First-principles data

alpha-quartz SiO$_{2}$ in P3$_{2}$21, trigonal, point defect $\mathrm{P_{O}}$, μ$_{tot}$(q = +2) = 1 μB, μ$_{tot}$(q = +1) = 2 μB, q = +1 in a metastable atomic configuration / DD-r2SCAN (remark: it has rearranged away from the named sites; one vibration describes it poorly; such values missed their lab check) / Huang–Rhys factor on the q = +2 potential energy surface, starting from the q = +1 structure 49 / energy of the effective phonon mode at charge +2, 1D configuration coordinate for the +2/+1 transition 34 meV / Huang–Rhys factor on the q = +1 potential energy surface, starting from the q = +2 structure 220 / energy of the effective phonon mode at charge +1, 1D configuration coordinate for the +2/+1 transition 15 meV / spectral width of the emission at T = 0 K (e⁻ capture, initial q = +2) 0.71 eV
zinc blende Al0.67Sc0.33N with Si on 6.25% of the cation sites and compensating vacancies on 2.08% of the cation sites, stress-free, one quasi-random Al28Sc16Si3N48 cell / r2SCAN+rVV10 (remark: not checked against measurements) / lattice parameter a 4.523 angstrom
Mg and Hf co-doped wurtzite AlN (8.33% and 8.33% of cation sites, respectively), (0001) film, equibiaxial strain +2%, one SQS realization (Al$_{40}$Mg$_{4}$Hf$_{4}$N$_{48}$), single polarization domain / DFT (LDA) (remark: the same calculation in r2SCAN+rVV10 missed its lab check) / out-of-plane d$_{33}$,f of a substrate-clamped film 11.70 pm/V
gaseous MnBr2, name: manganese dibromide / PBE0-D3(BJ)//ωB97X-D3(BJ) (remark: not checked against measurements) / vertical ionisation energy (VIE) 9.94 eV / adiabatic IP 10.14 eV / electron affinity (vertical) 1.39 eV / adiabatic electron affinity (AEA) 1.40 eV / vertical detachment energy of the anion 1.44 eV
paired Y_Hf and V_O at the 180° DW on (010) in o-Hf$_{0.5}$Zr$_{0.5}$O$_{2}$ (Pca2_1), with the tetragonal pattern reversed and the polar layers in register, which is locally Pbca, cations ordered in planes that alternate along c, charge +1, defect at (0, 0, 0) and (0.25, -0.25, -0.25) of the non-polar parent's cell, 3-fold O site, one defect per 53 Å² of wall / r2SCAN+rVV10 (remark: the defect changes its form as the wall passes) / shortest yttrium bond at the most stable domain-wall position 2.23 angstrom / Bader charge on Y at the lowest-energy domain-wall site 2.27 e / minimum Y bond length in the lower-energy domain 2.23 angstrom / net atomic charge of Y from Bader analysis, preferred domain 2.27 e
non-crystalline InGaZnO$_{4}$ formed by cooling at 3 kelvin per picosecond, O atom (neighbours Ga at 1.81 Å (which has 4 O), Zn at 1.98 Å (4 O), In at 2.10 Å (5 O); 3.25 Å from the defect) at an O vacancy (charge +1; the missing O was bonded to 2 In and 1 Ga; nearest metals Ga at 1.7 Å, In at 1.9 Å, In at 2.4 Å, Zn at 3.2 Å and Zn at 3.3 Å) / HSE06 on r2SCAN geometries (remark: a learned potential made the glass; this form is never the stable one in HSE06) / N$_{s}$↑ − N$_{s}$↓ in the atom's PAW sphere 0.005 electrons / on-site p spin magnetisation within the PAW radius 0.059 electrons
a single Rh adatom on monolayer MoTe2, unreacted with the surface / rev-vdW-DF2 (remark: the same calculation in r2SCAN+rVV10 missed its lab check) / energy required to remove the adatom from the surface to vacuum as a free atom 3.37 eV
the gas-phase dissociative electron attachment e⁻ + MoCp2Br2 → MoCp2Br⁻ + Br / PBE0-D3(BJ)//ωB97X-D3(BJ) (remark: not checked against measurements) / thermochemical threshold at 0 K 1.27 eV
Si0.5Ge0.5(100)-(2×1), with one H on each dimer atom, O atom (in O2; bonded to O, and to Ge of the surface) of reacted O3 (split into O (on Si) and O2 (on Ge and Si)), coverage 0.82 per nm² / HSE06 ΔSCF on r2SCAN+rVV10 geometries (remark: one random arrangement of the alloy; other products may be lower; less sure, as electrons probably drifted into a level that the hole pulls down) / BE(O 1s) relative to E$_{vac}$ of the surface prior to adsorption (single-line experimental calibration) 536.74 eV
non-crystalline In–Ga–Zn oxide with [In]:[Ga]:[Zn] = 2:1:3, O atom (bonded to 4 In at 2.03 to 2.35 Å), quenched, defect-free, sample ID 2 / HSE06 on r2SCAN geometries (remark: such values missed their lab check; a learned potential made the glass) / NQCC C_Q for ¹⁷O -1.76 MHz
cubic Pd in Fm$\bar{3}$m, cubic, embedded four-layer slab with hexagonal stacking on (111), for the two interfaces together / PBEsol on r2SCAN geometries (remark: not checked against measurements) / fault energy per unit area 355 mJ/m²
benzotriazole adsorbed on bare Co(0001), coverage 1.19 per nm², intact / rev-vdW-DF2 / d$_{min}$(C_ads-Co_surf) 2.02 angstrom
bare W(110), etch step ClF3(g) → Cl (on 3 W) + F (on 1 W) + 2 F (each on 2 W) (ClF3 breaking its Cl-F bond), 1.13 nm² cell / r2SCAN+rVV10 / ZPE correction to the reaction energy (separated reactants → product) 0.00 eV
rutile TiO$_{2}$ with 2 Ti replaced by Al and 1 oxygen vacancy in a supercell of 8 formula units, most stable configuration found, (101)-oriented film, +1% in-plane biaxial strain, P1 symmetry, axes of the ideal rutile cell / r2SCAN+rVV10 (remark: this method missed its lab check; r2SCAN+rVV10 missed a lab check of how strain shifts anatase's soft mode; undoped rutile TiO2 comes out much too soft) / frequency of the soft mode polarized along a 264 1/cm / soft-mode frequency (E ∥ b) 264 1/cm / polar soft-mode frequency ω$_{SM}$ along c 133 1/cm / fractional soft-mode contribution to ε$_{ion}$ along a 0.13 / fraction of the b-axis ionic permittivity due to the soft mode 0.20 / relative contribution of the soft mode to the lattice dielectric constant along c 0.40
Sn + Sn system (two neutral atoms in free space), most stable electronic state found, E = 0 for the dissociated atoms / scalar-relativistic r2SCAN (remark: not checked against measurements) / two-body interaction energy at 2.4 Å separation -1.990 eV
isolated slab with 8 metal-atom layers built from bulk ferroelectric Pca21 Hf$_{0.5}$Zr$_{0.5}$O$_{2}$ in the (011) orientation, polar axis along c, alternating Hf and Zr planes, 3 NH$_{3}$ adsorbed per 37 Å² surface cell on each side / one-shot HSE06 on r2SCAN+rVV10 orbitals and geometries (remark: not checked against measurements; includes the effect of the field from its faces' net charge) / surface excess energy per unit area relative to the parent crystal and gaseous NH$_{3}$ at 0 K, averaged over both sides 0.561 J/m² / energy with respect to the bulk monoclinic (P21/c) phase and isolated NH$_{3}$ at 0 K 230.2 meV per cation
acid hydrolysis of the Si–Cl bond in SiH(SiH$_{3}$)$_{2}$–Cl (a cluster model of halogen-etched silicon) by H$_{3}$O⁺ in aqueous solution, 1 M etchant, +3 explicit H2O, direct reaction, no adduct formed / DLPNO-CCSD(T)/CBS//B3LYP-D4 plus ωB97M-V/SMD solvation (remark: this method missed its lab check; the change with temperature is unreliable; probably too high, as the hydronium must stay beside the bond) / log10 of the Eyring rate constant per bond (s⁻¹) at 80 °C and 1 M etchant -5.5 / log10 of the Eyring rate constant per bond (s⁻¹) at 160 °C and 1 M etchant -4.0
reaction Mo((CH3)3CN)(N(CH3)2)2* → Mo(N(CH3)2)2* + (CH3)3CN* on Mo/N-terminated β-Mo2N(001) / rev-vdW-DF2 (remark: this method missed its lab check; the program warned about an electronic state; the barrier may be too low, as DFT didn't follow the whole path) / intrinsic activation energy of the surface step, from the adsorbed reactant 1.03 eV
interstitial H atom near the interface of Al$_{0.25}$Ga$_{0.75}$N strained in-plane to GaN(0001), 2.5 Å into GaN from interface 2, N face (000$\bar{1}$) of GaN against Al$_{0.25}$Ga$_{0.75}$N, bonded to 1 N at charge +1 and to 3 Ga at charge -1 / DFT-r2SCAN (remark: one site in one model; the same calculation in HSE06 missed its lab check) / effective correlation energy U_eff at charge state 0 -1.54 eV
the Σ29 (520)[001] symmetric tilt grain boundary in CsCl-type RhAl / RPBE (remark: not checked against measurements) / ideal work of separation 2.68 J/m²
Al3V in I4/mmm, Al on V's site, D022 structure / DFT-r2SCAN / relaxation volume V$_{rel}$ calculated with a supercell of 108 lattice sites 6.9 Å³
pseudomorphic Ir overlayer on clean TiC(100) / DFT-PBEsol (remark: the same calculation in r2SCAN+rVV10 missed its lab check on wetting) / differential formation energy per atom of monolayer 1, unstrained bulk metal reference (wetting if negative) 0.98 eV / energy per atom to add ML 2, referenced to strain-free bulk metal 0.30 eV / energy per atom to add ML 3, referenced to strain-free bulk metal 0.48 eV / Δγ = (E$_{ML}$/sub − E$_{sub}$ − N E$_{bulk}$)/A 1.68 J/m² / average energy per atom to desorb the whole first monolayer as free atoms 7.40 eV
TiN (100), bare, reaction [C6H5N]H* + Mo(NMe2)4 → [C6H5N]Mo(NMe2)3* + HNMe2 (Mo(NMe2)4 = tetrakis(dimethylamido)molybdenum) at a full inhibitor layer of aniline (bound by aniline → C6H6N* + ½ H2; 4.5 per nm²), less one molecule per cell,, slab cell with a surface area of 1.78 nm² / r2SCAN+rVV10 (remark: not checked against measurements) / transition-state energy referenced to the reactants at infinite separation 1.22 eV / surface reaction barrier starting from the adsorbed state 1.99 eV / reaction energy from the separated reactants to the adsorbed products 0.72 eV / reaction energy to the fully separated products, referenced to the separated reactants 0.45 eV
clean GaAs(110) slab, surface Ga atom (bonded to 3 As, and to O of the adsorbate; 0.5 Å below the adsorbate-free surface's top heavy atom) beside intact adsorbed EtOH, surface concentration Γ = 0.74 nm⁻² / r2SCAN ΔSCF on r2SCAN+rVV10 geometries (remark: its lab check passed, but had no case like this) / ΔBE(Ga 2p3/2) vs. the substrate peak 0.18 eV / initial-state contribution to the Ga 2p3/2 core-level shift relative to the substrate peak -0.19 eV / final-state (screening) contribution to the Ga 2p3/2 binding energy shift from the substrate line 0.37 eV
O vacancy with added H and F near the interface of amorphous Al$_{2}$O$_{3}$ on amorphous InGaZnO$_{4}$, depth in a-InGaZnO$_{4}$ = 0.2 Å, relative to interface 1 / DFT-r2SCAN (remark: one site in one model; shallow levels aren't counted) / stable defect charge from VBM to CBM of amorphous InGaZnO$_{4}$ 2 e
InN, point defect $\mathrm{As_{In}}$, μ$_{i}$ = μ$_{i}$(pure element) for every species / r2SCAN with HSE06 band edges (remark: an unsure finite-size correction; not checked against measurements) / defect formation energy E^f for a mid-gap Fermi level -0.93 eV / favored charge state for the Fermi level at the gap center 2 e
parallel bilayer of HfS2 on H-MoTe2 in AbA CaB stacking, stacking written from the bottom layer up, anion sites capitalized, lattice mismatch fully accommodated by strain / DFT (LDA) (remark: not checked against measurements; rough, as the gap is nearly or fully closed) / energy difference ΔE with respect to the AbA BcA stacking order 46.80 meV per unit cell / vdW gap d$_{vdW}$ (atomic plane to atomic plane) 3.214 angstrom / change in electrostatic potential from the bottom vacuum to the top vacuum -338.2 mV / ω$_{shear}$ (rigid layers) 8.0 1/cm / LB mode frequency (rigid-layer approximation) 27.1 1/cm
amorphous Ga-Zn-O with Ga:Zn = 2:1, O atom (bonded to 1 Ga and 2 Zn; 3.99 Å from the defect) at interstitial H (charge -1; as a hydroxyl; nearest metals Ga at 2.5 Å, Ga at 2.5 Å, Zn at 2.9 Å, Ga at 3.0 Å and Ga at 3.2 Å) / HSE06 on r2SCAN geometries (remark: such values missed their lab check; a learned potential made the glass; metals trap two of the electrons, and in HSE06 such forms are almost never as stable as charge +1; includes a lasting rearrangement of the glass) / NQCC C_Q for ¹⁷O 5.24 MHz
GaMe2Cl adsorbed on hydroxylated α-Al2O3(0001), with 15.3 bridging OH per nm², adsorbed without dissociation, 0.73/nm² / HSE06-D3//r2SCAN+rVV10 (remark: not checked against measurements; counts from the monomer, though the vapour can be largely dimers) / adsorption energy E$_{ads}$ (negative = exothermic) -1.60 eV
N on O's site in amorphous In-Zn oxide (In:Zn = 1:1), at an O site originally bonded to In at 2.08 Å, In at 2.12 Å, In at 2.15 Å, Fermi level at the conduction band minimum, against ½N2 and ½O2 / DFT-HSE06 (remark: a learned potential made the glass; not checked against measurements, and a related check on crystals missed; one site in one model; may include the glass's own relaxation; includes a lasting rearrangement of the glass) / defect formation energy E^f[X^q] for q = +1 5.88 eV
lanthanum-doped Ga$_{0.75}$Sc$_{0.25}$N, hexagonal BN-like polymorph with planarity enforced, 2.08% cation-site doping, fully relaxed, single Ga$_{35}$Sc$_{12}$LaN$_{48}$ SQS / r2SCAN+rVV10 / mean Bader net atomic charge on gallium 1.67 e / mean Bader net atomic charge on scandium 1.90 e / mean Bader net atomic charge on lanthanum 1.79 e / mean Bader net atomic charge on nitrogen -1.73 e
gas-phase reaction B(OtBu)3 → B(OH)(OtBu)2 + Me2C=CH2 / transition-state theory on CCSD(T)//PBE0-D3(BJ) (remark: not checked against measurements) / log10 of the high-pressure-limit unimolecular rate constant k∞ in s⁻¹ at 200 °C -13.0 / log10 of the high-pressure-limit unimolecular rate constant k∞ in s⁻¹ at 300 °C -8.1 / log10 of the high-pressure-limit unimolecular rate constant k∞ in s⁻¹ at 400 °C -4.7